Calculations on AgHI (space group No. 12) with r2SCAN+rVV10 yield an average electron effective mass of 0.63 m_0.
Calculations on LiCoPdF$_{6}$ (space group No. 102) with r2SCAN+U yield an average electron effective mass of 3.10 m_0.
With r2SCAN+U, we obtain for Zn$_{2}$Ni$_{11}$O$_{13}$ (space group No. 71) an average electron effective mass of 0.32 m_0.
With r2SCAN, we obtain for K2Cu3RuF12 (space group C2) an average electron effective mass of 22.00 m_0.
With r2SCAN+rVV10, we obtain for GST-124 (space group No. 160) an average electron effective mass of 0.31 m_0.
With r2SCAN, we obtain for Zn$_{3}$Ta$_{2}$O$_{8}$ (space group No. 15) an average electron effective mass of 0.85 m_0.
Calculations on Na$_{4}$Sc$_{3}$AsS$_{8}$ (space group No. 166) with r2SCAN yield an average electron effective mass of 1.10 m_0.
With r2SCAN+rVV10, we obtain for Cs$_{2}$PbPuSe$_{4}$ (space group No. 10) an average electron effective mass of 6.80 m_0.
Calculations on Sr$_{2}$Zn$_{7}$F$_{18}$ (space group No. 2) with r2SCAN yield an average electron effective mass of 0.50 m_0.
With r2SCAN+rVV10, we obtain for NaLi$_{2}$AcBi$_{2}$ (space group No. 164) an average electron effective mass of 0.45 m_0.
Calculations on Na$_{4}$Ga$_{3}$Si$_{3}$O$_{12}$Br sodalite with r2SCAN yield an average electron effective mass of 0.47 m_0.
With r2SCAN, we obtain for Cu$_{2}$CdSiTeS$_{3}$ (space group No. 8) an average electron effective mass of 0.22 m_0.
With r2SCAN, we obtain for RbLu$_{2}$CuSeS$_{3}$ (space group No. 63) an average electron effective mass of 0.65 m_0.
Calculations on AgRhGeS$_{4}$ (space group No. 74) with r2SCAN yield an average electron effective mass of 0.55 m_0.
With r2SCAN+rVV10, we obtain for RbNpI2Br6 (space group P-1) an average electron effective mass of 9.20 m_0.
Calculations on Li2SrNpBr8 (space group P-1) with r2SCAN+rVV10 yield an average electron effective mass of 16.00 m_0.
With r2SCAN, we obtain for Na3Rh3GeO8 (space group R-3m) an average electron effective mass of 0.91 m_0.
With r2SCAN+rVV10, we obtain for C$_{19}$H$_{15}$NO$_{2}$S (space group No. 2) an average electron effective mass of 11.00 m_0.
With r2SCAN, we obtain for Ca$_{3}$MgSn$_{2}$ (space group No. 72) an average electron effective mass of 0.40 m_0.
With r2SCAN, we obtain for EuCuScS$_{3}$ (space group No. 63) an average electron effective mass of 1.10 m_0.
Calculations on 6H-perovskite Ba3NdRu2O9 (space group P63/mmc) with r2SCAN yield an average electron effective mass of 1.80 m_0.
With r2SCAN, we obtain for Ca2InO3F (space group P4/nmm) an average electron effective mass of 0.41 m_0.
With r2SCAN+rVV10, we obtain for CsVAt$_{3}$ (space group No. 194) an average electron effective mass of 2.70 m_0.
With r2SCAN+rVV10, we obtain for Rb$_{2}$LaNpS$_{4}$ (space group No. 10) an average electron effective mass of 0.74 m_0.
With r2SCAN+rVV10, we obtain for RbTl2InBr4 (space group P2/m) an average electron effective mass of 0.37 m_0.
With r2SCAN+rVV10, we obtain for Cs$_{2}$U$_{3}$Se$_{8}$ (space group No. 12) an average electron effective mass of 0.77 m_0.
With r2SCAN+rVV10, we obtain for Tl2PbZrSe4 (space group C2/c) an average electron effective mass of 0.35 m_0.
Calculations on RbKCuF$_{6}$ (space group No. 149) with r2SCAN yield an average electron effective mass of 40.00 m_0.
Calculations on K$_{2}$Li$_{2}$SiO$_{4}$ (space group No. 2) with r2SCAN yield an average electron effective mass of 0.51 m_0.
Calculations on Y$_{2}$ZnPdO$_{6}$ (space group No. 14) with r2SCAN yield an average electron effective mass of 2.30 m_0.
With r2SCAN+rVV10, we obtain for C$_{15}$H$_{11}$IO$_{4}$ (space group No. 2) an average electron effective mass of 11.00 m_0.
Calculations on Rb3BaNi2F9 (space group P-3m1) with r2SCAN+U yield an average electron effective mass of 18.00 m_0.